## AlRuNbMg (F4̄3m)
HISS results
effective mass of electrons: 0.35 m_0

## RhIn₃Na₄Se₈ (R3̄m)
TPSS results
effective mass of electrons: 0.40 m_0

## AgK₂Fr₃SbP (R3m)
TASK results
effective mass of electrons: 0.26 m_0

## ordered GaSe₀.₅S₀.₅, free-standing 2D crystal
vdW-DF-cx results
effective mass of electrons: 0.20 m_0

## Pd₄Zr₃SbPAs₂ (Fmm2)
rSCAN results
effective mass of electrons: 0.37 m_0

## Pb₈Se₃S₃Te₂ (F222)
r2SCAN results
remark: doubtful
effective mass of electrons: 0.17 m_0

## Os₂RuP₁₂ (P1̄)
PBEsol results
effective mass of electrons: 0.50 m_0

## Sb₂S₂Te (R3m)
r2SCAN+D3(BJ) results
effective mass of electrons: 0.49 m_0